Simulation summary

CsRbTiS3 in C2/m by r²SCAN+rVV10 → electron density of states mass 7.4 m_e, effective density of conduction states at 300 K 5.1e+20 per cm³, distance to the next conduction band 0.80 eV, hole mass 7.8 m_e, hole density of states mass 9.8 m_e, effective density of valence states at 300 K 7.6e+20 per cm³
MoNi8Ir2 in P-1 by r2SCAN → field gradient Vzz (Mo) -6.12 ×10²¹ V/m², field gradient's asymmetry (Mo) 0.32, quadrupole coupling size (Mo) 3.25 MHz, highest NQR line (Mo) 0.958 MHz
YIrGa4 in Pmma by r2SCAN → nearest neighbours (Ir–Ga) 2.38 Å, nearest neighbours (Ga–Ga) 2.60 Å, nearest neighbours (Y–Ir) 2.93 Å
TiAgAl2 in P4/mmm by r2SCAN → field gradient Vzz (Al) -0.11 ×10²¹ V/m², field gradient's asymmetry (Al) 0.00, quadrupole coupling size (Al) 0.390 MHz, highest NQR line (Al) 0.117 MHz
LaPdGa2Al in I-4m2 by r2SCAN → bulk modulus 95 GPa
CuV2S4 in Fd-3m by r2SCAN → site moments (Cu) -0.12 μB, site moments (V) 1.47 μB, site moments (S) -0.08 μB
Ba6Pb2NF in Fm-3m by r²SCAN+rVV10 → volume 33.5 Å³/atom
Hf4ZnAlC2 in P-6m2 by r2SCAN → electrons per atom (filled shells, C 2p) 3.3, band centre from the Fermi level (filled shells, C 2p) -3.42 eV
Cs2MnH6 in P6_3mc by HSE06 → computed band gap 4.37 eV
Sc3RuRh2Al3 in P-62m by r2SCAN → formation energy -0.82 eV/atom
Sc4AgAu3 in R-3m by r2SCAN → volume 19.5 Å³/atom
Y2RuRh in P4/mmm by r2SCAN → interband ε2 (0.5 eV) 58, interband ε2 (0.75 eV) 35, interband ε2 (1 eV) 19, interband ε2 (1.25 eV) 18, interband ε2 (1.5 eV) 15, interband ε2 (2 eV) 11
SrAu8Zn4 in I4/mmm by r2SCAN → resistivity times mean free path along worst axis 14.6 ×10⁻¹⁶ Ω m²
FeCrO3 in R-3 by r²SCAN+U → bulk over shear modulus 2.16, longitudinal sound speed 8.31 km/s, transverse sound speed 4.44 km/s, mean sound speed 4.96 km/s, Debye temperature 687 K, minimum lattice thermal conductivity 2.1 W/(m K)
Cr3RuN in Pm-3m by r2SCAN → largest spin moment within a sphere 2.06 μB
ordered In0.5Ga0.5Se0.5S0.5 in P3m1 by HSE06 → computed least direct gap 1.40 eV, computed band gap with spin-orbit coupling 1.37 eV